When TlErSe2 (#166) is calculated with HSE06 with spin-orbit coupling where it matters, averaged at 300 K (remark: without spin-orbit coupling), the average hole effective mass (HSE06) is 0.26 m0.
When InGeS3 (P-31m) is calculated with HSE06 with spin-orbit coupling where it matters, averaged at 300 K, over all directions, the average hole effective mass (HSE06) is 1.19 m0.
We ran HSE06 with spin-orbit coupling where it matters, averaged at 300 K, over all directions on Sr4As2O (#139) and found that its average hole effective mass (HSE06) is 0.81 m0.
We ran HSE06 with spin-orbit coupling where it matters, averaged at 300 K, over all directions on BaIn2Se2 (#166) (carriers: both) and found that its average hole effective mass (HSE06) is 0.36 m0.
We ran HSE06 with spin-orbit coupling where it matters, averaged at 300 K on tenorite (CuO) (remark: without spin-orbit coupling) and found that its average hole effective mass (HSE06) is 1.32 m0. Experimentally, it has a hole mass of 0.5 m_e (monoclinic, polycrystal, 4.2 K, polaron mass, photoexcited holes, 35 GHz, cyclotron resonance).